DFT results

Compound & Symmetry & System & Theory & Remark & Result \\
\hline
Ca1 Ge2 O5 & P-1 & (001) biaxial strain, ε∥ = -2.25%, ε⊥ = 0 & DFT (r2SCAN) & - & strain-induced change in total energy 14.01 meV/atom; average in-plane stress (σxx + σyy)/2 (tensile > 0) -8.550 GPa \\
Bi1 Br3 & P21/c & uniaxial [010] strain of +1% & vdW-DF2 & - & strain-induced change in total energy 0.221 meV/atom; uniaxial stress σ (positive in tension) 0.190 GPa \\
Ba1 Co1 O2 & Cmme & +1.5% biaxial strain parallel to (010) & DFT (PBEsol) & doubtful & strain-induced change in total energy 3.633 meV/atom \\
sphalerite ZnSe & - & +2.4% [110]/[001] shear strain & Stillinger-Weber (force field) & - & strain-induced change in total energy 1.242 meV/atom; shear stress τ 0.732 GPa \\
Al1 Cu2 Rh2 Ti3 & Pmm2 & (001) biaxial strain, ε∥ = +2.4%, ε⊥ = 0 & DFT (PBEsol) & doubtful: two programs disagree under PBEsol & strain-induced change in total energy 11.98 meV/atom \\
C1 Ge1 Hf1 Nb1 & P-3m1 & -1.2% biaxial strain parallel to (11-20) & PET-OMat-S (machine-learned potential) & - & strain-induced change in total energy 5.061 meV/atom; average in-plane stress (σxx + σyy)/2 (tensile > 0) -4.492 GPa \\
Li2BaSiO4 & I-42m & -2% biaxial strain in the (100) plane & PET-OMat-S (machine-learned potential) & - & strain-induced change in total energy 3.636 meV/atom; average in-plane stress (σxx + σyy)/2 (tensile > 0) -2.456 GPa \\
Ga4 S1 Se1 Te2 & Pm & uniaxial [010] strain of -1% & r2SCAN+D3(BJ) & - & strain-induced change in total energy 0.769 meV/atom; uniaxial stress σ (positive in tension) -0.816 GPa \\
Cd5 Se2 Te5 Zn2 & R3m & uniaxial [0001] strain of +1.6% & DFT (r2SCAN) & - & strain-induced change in total energy 1.459 meV/atom; uniaxial stress σ (positive in tension) 1.002 GPa \\
Ni3Al5 & C2/m & +3% biaxial strain in the (001) plane, other dimensions held & EAM (force field) & - & strain-induced change in total energy 18.70 meV/atom; average in-plane stress (σxx + σyy)/2 (tensile > 0) 6.679 GPa \\
Sc4ZrN5 & I4/m & -1% biaxial strain in the (100) plane & PET-MAD-S 1.6 (machine-learned potential) & - & strain-induced change in total energy 3.673 meV/atom; average in-plane stress (σxx + σyy)/2 (tensile > 0) -5.204 GPa \\
Ba3SrTa2O9 & P63/m & +2.4% biaxial strain in the (0001) plane, other dimensions held & DFT (PBEsol) & - & strain-induced change in total energy 12.75 meV/atom; average in-plane stress (σxx + σyy)/2 (tensile > 0) 5.293 GPa \\
Co1 S2 Ti6 & P-62m & +3.6% [0001]/[1-100] shear strain & SevenNet-l3i5 (machine-learned potential) & - & strain-induced change in total energy 3.456 meV/atom; shear stress τ 2.142 GPa \\
C4H9NO4Se & Pc & +1.6% biaxial strain in the (001) plane, other dimensions held & PET-OMat-S+D3(BJ) (machine-learned potential) & - & strain-induced change in total energy 0.506 meV/atom; average in-plane stress (σxx + σyy)/2 (tensile > 0) 0.530 GPa \\
Co2 Hf1 Sc2 Zr2 & P1 & uniaxial [100] strain of +1% & PET-OMat-S (machine-learned potential) & - & strain-induced change in total energy 0.438 meV/atom; uniaxial stress σ (positive in tension) 0.769 GPa \\
Al1 Pt8 & I4/mmm & uniaxial [001] strain of -2% & GFN1-xTB (tight binding) & - & strain-induced change in total energy 1.800 meV/atom; uniaxial stress σ (positive in tension) -1.714 GPa \\
Pb3 S1 Se2 & P-3m1 & (0001) biaxial strain, ε∥ = +1.5%, ε⊥ = 0 & DFT (PBEsol) & - & strain-induced change in total energy 4.314 meV/atom; average in-plane stress (σxx + σyy)/2 (tensile > 0) 1.748 GPa \\
9R-BaRuO3 & - & (0001) biaxial strain, ε∥ = +2%, ε⊥ = 0 & SevenNet-0 (machine-learned potential) & - & strain-induced change in total energy 7.720 meV/atom; average in-plane stress (σxx + σyy)/2 (tensile > 0) 4.087 GPa \\
MoPd8 & I4/mmm & -1.5% biaxial strain in the (001) plane & DFT (r2SCAN) & - & strain-induced change in total energy 4.334 meV/atom; average in-plane stress (σxx + σyy)/2 (tensile > 0) -3.388 GPa \\
MnCo2Pb & Fm-3m & +1.5% uniaxial strain along [001], other dimensions held & SevenNet-0 (machine-learned potential) & - & strain-induced change in total energy 1.824 meV/atom; uniaxial stress σ (positive in tension) 2.685 GPa \\
Cu2Al3 & P-3m1 & +1.6% biaxial strain in the (10-10) plane, other dimensions held & PET-OMat-S (machine-learned potential) & - & strain-induced change in total energy 5.237 meV/atom; average in-plane stress (σxx + σyy)/2 (tensile > 0) 3.360 GPa \\
Pt3 S1 Se5 & P31m & uniaxial [11-20] strain of +1.5% & HSE06+D3(BJ) & doubtful: it relaxed to a cell whose proportions differ from the given one's by over 8% & strain-induced change in total energy 2.065 meV/atom; uniaxial stress σ (positive in tension) 2.370 GPa \\
Hf1 Se4 Sn1 & P-3m1 & +2% biaxial strain parallel to (0001) & optB88-vdW & - & strain-induced change in total energy 7.997 meV/atom; average in-plane stress (σxx + σyy)/2 (tensile > 0) 2.327 GPa \\
Ge1 O4 Si1 & I41md & -1.5% biaxial strain parallel to (001) & PBEsol+D3(BJ) & - & strain-induced change in total energy 6.183 meV/atom; average in-plane stress (σxx + σyy)/2 (tensile > 0) -7.581 GPa \\